DFT (r2SCAN) run on CaPd₄In₆ in I4̄2m finished: modulus of rigidity = 30.0 GPa, Young's modulus of elasticity = 80.5 GPa, Poisson ratio = 0.34, D_calc = 7.88 g/cc, bulk modulus = 85.4 GPa, elastic anisotropy index Aᵁ = 0.22